DFT results

| crystal | space group | method | remark | energy of mixing from Fe2O3 and Ga2O3 in the R-3c structure [meV/atom] |
|---|---|---|---|---|
| LiNbO3-type GaFeO3 | R3c | DFT-PBE | not the ground state; doubtful: it includes the strain energy of another functional's geometry | 11.28 |